Computed values

ordered Cd$_{0.5}$Mg$_{0.25}$Zn$_{0.25}$O (P$\bar{4}$m2, No. 115), 1 + 1 superlattice by DFT (PBEsol) => elastic stiffness c33 140.7 GPa, elastic stiffness c44 40.77 GPa, isotropic Poisson ratio (VRH) 0.393, longitudinal wave velocity of the polycrystalline aggregate 5.187 km s⁻¹, transverse elastic wave velocity in the polycrystal 2.174 km s⁻¹, Θ$_D$ (elastic) 305.1 K
MoSTe (R3m, No. 160) by r²SCAN+rVV10 => elastic stiffness c33 49.52 GPa, elastic stiffness c44 15.61 GPa, isotropic Poisson ratio (VRH) 0.233